DFT-HSE06 run on monoclinic HfO2 [No. 14], oxygen–hydrogen defect pair (O(i)–H(i)), charge 0, spin 1/2, about C1 symmetry, nucleus: Hf with 8 O at 2.09 to 2.38 Å, 2.19 Å from the atom with the most spin (remark: this charge is never the stable one; the isotropic part lacks core polarization) finished: ¹⁷⁷Hf isotropic hyperfine parameter a_iso = -15.5 MHz, ¹⁷⁷Hf anisotropic hyperfine parameter b (A∥ = a + 2b) = -0.62 MHz